DFT results

crystal  symmetry  system  method  theoretical band gap [eV]
CoSb2Te4  -  2D sheet, +0.75% biaxial strain in its plane  DFT (PBE)  0.00
cubic Na3SbSe4  I-43m  +2% biaxial strain in the (001) plane  GW (G0W0@PBE)  2.11
ZrHf2SiO8  Amm2  -  DFT (PBEsol)  3.46
Sr3Tc2O8  R-3m  -  HSE03  0.00